DFT results

According to LC-ωPBE-D3(BJ)/SMD//B3LYP-D4, the aqueous oxidation of the Si-C bond of Si(OSiH3)2(OH)-CH3 (a cluster model of a low-k organosilicate) by H2SO5 (3 further explicit waters, etchant at 1 mol/L, its parts already together, multistep oxidation) (remark: this method missed its lab check; the change with temperature is unreliable; B3LYP-D4 and ωB97M-V disagree, so the saddle may be misplaced) has a per-bond log10 TST rate (rate in s⁻¹) for 1 M preassociated etchant at T = 80 °C of -17.3 and a per-bond log10 TST rate (rate in s⁻¹) for 1 M preassociated etchant at T = 130 °C of -14.9.
According to PBEsol ΔSCF on r²SCAN+rVV10 geometries, a C atom (bonded to H and 2 C; one of 3 alike) of intact adsorbed pyridine on bare zinc-blende ZnS(110) (coverage 0.82 per nm²) (remark: its lab check passed, but had no case like this; less sure, as electrons probably drifted into a level that the hole pulls down) has an EB(C 1s) (adsorbate-free surface E_vac = 0, calibrated to one experimental line) of 290.82 eV.
According to r2SCAN, near-interface Ga_Hf in an a-HfO2/a-In3GaZn2O8 stack (0.7 Å into the amorphous HfO2 from interface 2, at a site bonded to 8 O, Fermi level at the VBM of amorphous In3GaZn2O8, against α-Ga and hcp Hf) (remark: one site in one model; not checked against measurements) has an E_f (q = 0) of 7.19 eV and an E_f (q = -1) of 7.52 eV.
According to transition-state theory with Eckart tunneling on r²SCAN-D4//ωB97X-D3(BJ), the metathesis reaction Ta(CH3O)5 + Si2H6 → TaH(CH3O)4 + CH3OSiH2SiH3 in the gas phase (remark: not checked against measurements) has a log10 k at 100 °C (high-pressure limit, k in cm³ molecule⁻¹ s⁻¹) of -19.7, a log10 k at 200 °C (high-pressure limit, k in cm³ molecule⁻¹ s⁻¹) of -18.8, a log10 k at 300 °C (high-pressure limit, k in cm³ molecule⁻¹ s⁻¹) of -18.2 and a log10 k at 400 °C (high-pressure limit, k in cm³ molecule⁻¹ s⁻¹) of -17.8.